Calculated properties

compound  space group  system  method  result
GdTeSe2O  P4/nmm  +3.6% shear strain between [100] and [001]  PET-OMat-S (machine-learned potential)  strain energy 1.543 meV/atom; τ 0.594 GPa
CaPb2SnTe4  P4/mmm  -1.2% biaxial strain in the (001) plane  MACE-MPA-0 (machine-learned potential)  strain energy 3.146 meV/atom; mean in-plane stress (negative in compression) -1.263 GPa
rhombohedral In7P2As3Sb2  R3m  -1.5% uniaxial strain along [1-100]  r2SCAN  strain energy 1.284 meV/atom; uniaxial stress (+ tensile, − compressive) -1.012 GPa
InGa6P7  R3m  -1% biaxial strain in the (0001) plane  GFN1-xTB (tight binding)  strain energy 2.164 meV/atom; mean in-plane stress (negative in compression) -1.533 GPa
trigonal ordered In0.25Ga0.75Te0.75S0.25  P3m1  +2% biaxial strain in the (0001) plane  r2SCAN+D3(BJ)  strain energy 6.757 meV/atom; mean in-plane stress (negative in compression) 1.776 GPa
tetragonal Al2InBN4  P-42m  +2% biaxial strain in the (001) plane  PBEsol  strain energy 7.630 meV/atom; mean in-plane stress (negative in compression) 6.000 GPa
CdZn3S3Se  R3m  +3% shear strain between [0001] and [11-20]  PBEsol  strain energy 1.351 meV/atom; τ 0.678 GPa
orthorhombic NiTiGe  Pnma  -0.75% biaxial strain in the (001) plane  AM05  strain energy 1.508 meV/atom; mean in-plane stress (negative in compression) -2.346 GPa
Zr3S3Se2Te  Cm  +1.5% biaxial strain in the (001) plane, other dimensions held  rVV10  strain energy 4.102 meV/atom; mean in-plane stress (negative in compression) 1.758 GPa
RbCdYBr5Cl  P1  +1% uniaxial strain along [001]  PBEsol  strain energy 0.074 meV/atom; uniaxial stress (+ tensile, − compressive) 0.065 GPa
In2Ga3As2Sb3  R3m  +1% biaxial strain in the (10-10) plane  PBEsol  strain energy 1.630 meV/atom; mean in-plane stress (negative in compression) 0.962 GPa
monoclinic discandium trisulfide (Sc2S3)  C2/m  -0.75% uniaxial strain along [010]  PBEsol  strain energy 0.413 meV/atom; uniaxial stress (+ tensile, − compressive) -0.860 GPa
cubic strontium dichloride  -  -4.5% biaxial strain in the (001) plane, other dimensions held  PBEsol  strain energy 38.21 meV/atom; mean in-plane stress (negative in compression) -5.277 GPa
Ag4Au2TaNbS8  P-4m2  -1% biaxial strain in the (001) plane  r2SCAN+SOC  strain energy 1.046 meV/atom; mean in-plane stress (negative in compression) -0.631 GPa
TiSiC2  R3m  +0.5% uniaxial strain along [0001]  rSCAN  strain energy 0.296 meV/atom; uniaxial stress (+ tensile, − compressive) 1.736 GPa
Mg2C3  C2/m  +3% biaxial strain in the (100) plane  PBEsol  strain energy 7.863 meV/atom; mean in-plane stress (negative in compression) 3.682 GPa